DFT results

crystal, symmetry, method, remark, mixing enthalpy with respect to P3m1 K4SeSO6 and P3m1 Rb4SeSO6 [meV/atom]
RbK3SeSO6, P3m1, r²SCAN+D3(BJ), doubtful: the cell and its end members may not have kept one structure, 24.77
Rb2K2SeSO6, "P3m1, trigonal", r²SCAN+D3(BJ), doubtful: the cell and its end members may not have kept one structure, -2.959